Computed values

[r2SCAN+rVV10] HfSeS (P2_1/m, #11): Vzz at the Hf nucleus = -3.13 ×10²¹ V/m², Hf-site field-gradient asymmetry parameter = 0.15, absolute value of the nuclear quadrupole coupling constant of hafnium = 255 MHz, highest pure quadrupole resonance frequency of hafnium = 54.6 MHz, Vzz at the Se nucleus = 0.95 ×10²¹ V/m², Se-site field-gradient asymmetry parameter = 0.56
[r2SCAN+rVV10] Cu2Cd3Br8 (C2/m, #12): Vzz at the Cu nucleus = 9.05 ×10²¹ V/m², Cu-site field-gradient asymmetry parameter = 0.00, absolute value of the nuclear quadrupole coupling constant of copper = 48.1 MHz, highest pure quadrupole resonance frequency of copper = 24.1 MHz
[DFT-r2SCAN] Sr3Au2Sn7 (P2/m): plasma energy = 3.40 eV, RMS Fermi velocity = 6.10 ×10⁵ m/s, figure of merit ρ0λ = 28.4 ×10⁻¹⁶ Ω m², minimum plasma energy ħω_p = 2.12 eV, ħω_p (max) = 3.94 eV, product of bulk resistivity and mean free path (ρ0λ) along the optimal axis = 21.9 ×10⁻¹⁶ Ω m²
[DFT-r2SCAN] Ti3W(PO4)6 (R3, #146): second-order elastic constant C15 = -2.0 GPa